Q: What does GGA-PBEsol give for a single Ru adatom on Cu(111) with 0.25 ML Pb substituted into the top layer (remark: the same calculation in r2SCAN+rVV10 missed its lab check on metal adatoms; the adatom is metastable, as it's lower once it enters or rearranges the surface; functionals disagree on its spin; the added element's arrangement is assumed)?
A: The adsorption energy relative to the free atom (negative = bound) is -4.991 eV.

Task: estimate the r²SCAN+rVV10 result for a C atom (bonded to H and 2 C) of intact adsorbed acetylacetone (enol) on dried a-SiO2 slab with a free OH coverage of 1.4 nm⁻² and strained Si exposed at the surface (adsorbate coverage of 0.69 per nm²) (remark: one small patch, and a learned potential made the glass; the surface is metastable, as it has a lower form; at best metastable, as a reacted form is lower).
Answer: carbon–hydrogen bond length 1.08 Å, smallest bonded C–C distance 1.39 Å, maximum C–C bond length 1.40 Å and Δz above the uppermost heavy atom of the adsorbate-free surface 0.2 Å

Task: estimate the DD-PBE0 on HSE06 geometries result for the C_{Si}-N_{Si} associate in diamond cubic Si [Fd-3m] (charge 0, spin 1/2, about C3v symmetry, nucleus: Si with 4 Si at 2.35 to 2.36 Å, 6.14 Å from the atom with the most spin, mean of 3 alike) (remark: sensitive to the k-mesh).
Answer: Voronoi atomic spin population ρ 0.009 electrons

Q: What does r²SCAN+rVV10 give for NMe3 adsorbed on hydroxylated monoclinic ZrO2(-111), with 4.5 bridging OH per nm² (not dissociated, surface concentration 0.75E14 cm-2)?
A: The min. d(N–Zr), adsorbate N to surface Zr is 2.57 Å and the largest change in C–N bond distance upon adsorption is 0.025 Å.